Calculated properties

| Crystal | Symmetry | Theory | Result |
|---|---|---|---|
| AlO4Ta | P2/c | r2SCAN meta-GGA | net spin moment 0.00 Bohr magnetons per atom |
| HgSe2Te | P21/c | r2SCAN+rVV10 | bulk modulus B 20 GPa |
| AgPbCuHgTe4 | I-4 | r2SCAN+rVV10 | volumetric mass density 7.01 g/cm³; signed distance to the hull of all other phases (positive above) 87 meV per atom; cohesive energy of the solid 2.75 eV/atom; DOS(E_F) 0.20 per eV per atom |
| TlNbTeO6 | Ima2 | HSE06 hybrid DFT | calculated bandgap energy 4.14 eV |